First-principles data

Q: What does DFT-r2SCAN give for an O atom (bonded to 2 In and 1 Ga; 3.06 Å from the defect) at an O vacancy (charge 0; the missing O was bonded to 1 In and 2 Ga; nearest metals Ga at 1.6 Å, Ga at 1.8 Å, In at 2.3 Å, Zn at 2.9 Å and Zn at 3.0 Å) in InGaZnO4 (amorphous) (remark: such values missed their lab check; a learned potential made the glass)?
A: The quadrupole coupling C_Q of ¹⁷O is 4.32 MHz and the field-gradient asymmetry η is 0.82.